Calculated properties

- melt-quenched amorphous InGaZnO4 (quench rate 3 K/ps), O atom (bonded to 1 In and 2 Zn; 1.71 Å from the defect) at interstitial H (charge +1; as a hydroxyl; nearest metals Zn at 2.3 Å, Ga at 2.4 Å, Zn at 2.4 Å, In at 2.6 Å and Zn at 2.7 Å): LAK on r2SCAN geometries (remark: such values missed their lab check; a learned potential made the glass) ¹⁷O C_Q 4.23 MHz
- Ni2ScAl (Fm-3m): r²SCAN lattice constant a 6.0077 Å [expt.: a = 5.99 Å (MnCu2Al type)]
- decomposition of surface-bound C2H6 to surface-bound C2H5 and hydrogen adatom on Ni(111): harmonic transition-state theory on r2SCAN+rVV10//rev-vdW-DF2 (remark: the same calculation in rev-vdW-DF2 missed its lab check on barriers) log10 k_fwd (s⁻¹) at 200 °C 4.5, log10 k_fwd (s⁻¹) at 300 °C 5.7, log10 k_fwd (s⁻¹) at 400 °C 6.5, log10 of the reverse reaction rate per site in s⁻¹ at unit coverages and 300 °C 6.1, log10 of the reactive uptake coefficient per gas-surface collision at T = 300 °C -5.8
- Mo(CH3)F5 adsorbed on Mo(111): r2SCAN+rVV10//rev-vdW-DF2 (remark: the same calculation in rev-vdW-DF2 missed its lab check) E_form using solid Mo and CH4, HF and H2 gases as references -5.54 eV
- amorphous In-Ga-Zn-O (In:Ga:Zn = 1:1:4), O atom (bonded to 1 In, 1 Ga and 2 Zn; 3.38 Å from the defect) at an O vacancy (charge 0; the missing O was bonded to 4 Zn; nearest metals Zn at 1.5 Å, Zn at 1.8 Å, Zn at 1.9 Å, Zn at 2.8 Å and Zn at 3.3 Å): HSE06 on r2SCAN geometries (remark: such values missed their lab check; a learned potential made the glass) ¹⁷O C_Q 1.60 MHz
- clean W(110), surface W atom (bonded to 10 W, and to P of the adsorbate; level with the adsorbate-free surface's top heavy atom; one of 2 alike) beside reacted PH3 (split into HP (on W) and 2 × H (on W)), coverage 0.88 per nm²: PBEsol ΔSCF on r2SCAN+rVV10 geometries (remark: its lab check passed, but had no case like this; other products may be lower) W 4f7/2 BE (vs. EF, one-point calibration to experiment) 31.15 eV, W 4f7/2 BE shift from the substrate signal -0.24 eV
- monoclinic hafnia, C_i, net spin 1 μB at charge +1 and 0 μB at charge 0: HSE (+/0) charge transition level above the VBM 3.67 eV, (+/0) charge transition level below the CBM 2.05 eV
- HfO2 on InAs(001) with In termination, O atom (bonded to 1 Hf at 1.93 Å and 1 In at 2.02 Å with an angle of 128°; at the interface) in a stack: HSE (remark: one small model of the interface) IAO partial charge on O in the ground state -0.81 e
- the gas-phase dissociative electron attachment e⁻ + ZrF3(OH) → ZrF2(OH) + F⁻: CCSD(T)//ωB97X-D3(BJ) (remark: not checked against measurements) thermochemical threshold Eth(0 K) 3.40 eV
- amorphous InGaO_x (In/Ga = 1/2), O atom (neighbours Ga at 1.83 Å (which has 4 O), Ga at 1.89 Å (4 O), Ga at 1.97 Å (5 O); 2.29 Å from the defect) at an O vacancy holding one H (charge +1; as H on metal; the missing O was bonded to 4 Ga; nearest metals Ga at 1.8 Å, Ga at 2.0 Å, Ga at 2.2 Å, Ga at 2.2 Å and Ga at 3.3 Å): LAK ΔSCF on r2SCAN geometries (remark: not checked against measurements; a learned potential made the glass; without the cell's charged background, about 0.2 eV higher per unit of positive charge) O 1s core-level shift (CLS) from the mean O binding energy in the pristine film 0.55 eV
- TS1 for Si–O cleavage by HF in the SiO2 cluster model Si(OH)F2-OSi(OH)3 in aqueous solution, 3 further explicit waters, etchant at 1 mol/L, associative path; at this point: Si-F forms: ωB97M-V/SMD//B3LYP-D4 Wiberg bond order between the central Si and the leaving O 0.73, IAO-derived charge of the silicon center 2.04 e, net atomic charge of the leaving O from IAO population analysis -1.02 e, WBI of the forming Si–F bond 0.18
- amorphous In-Ga-Zn-O (In:Ga:Zn = 1:3:2), Ga atom (bonded to 4 O; 3.94 Å from the defect) at interstitial H (charge -1; as a hydroxyl; nearest metals Zn at 2.2 Å, Ga at 2.5 Å, Ga at 2.7 Å, In at 2.8 Å and Ga at 3.0 Å): HSE06 on r2SCAN geometries (remark: such values missed their lab check; a learned potential made the glass; it may ionize in a larger cell; metals trap two of the electrons, and in HSE06 such forms are almost never as stable as charge +1; includes a lasting rearrangement of the glass) ⁷¹Ga quadrupolar coupling constant C_Q -12.5 MHz
- organosilicate glass (SiCOH) with two methyl groups to three Si (modelled as Si27C18O45H54), reaction Si-CH3 + H2 → Si-H + CH4 of one molecule with one Si-CH3 bond, lowest found in a search over such bonds: r2SCAN+rVV10 (remark: this method missed its lab check on reaction energies; the glass is a bond-switching model) reaction energy (relative to the gas-phase molecule and pristine glass, by-product in the gas phase, negative if exothermic) -0.15 eV
- CH3C(CH3)NC(CH3)N on the Co/Si-terminated (100) surface of CoSi: rev-vdW-DF2 d(C_ads–Co_surf), shortest 2.16 Å, d(N_ads–Co_surf), shortest 1.89 Å, d(N_ads–Si_surf), shortest 1.76 Å, length of the longest C-C bond within the adsorbed species 1.51 Å, longest C–N bond in the adsorbed species 1.36 Å
- gaseous C5F12⁻, doublet, much stretched, anion of: perfluoropentane: ωB97X-D3(BJ) zero-point vibrational energy 1.709 eV
- baddeleyite (zirconium dioxide), In_Zr, net spin 1 μB at charge 0 and 0 μB at charge -1: HSE (remark: the same atoms are lower as another defect; the host also self-traps holes; from an extrapolated curve; such barriers missed their lab check, and real ones can be far lower) classical thermal barrier for hole capture from the 1D configuration-coordinate model, starting charge state -1 0.07 eV, Marcus barrier for hole capture in charge state -1 0.09 eV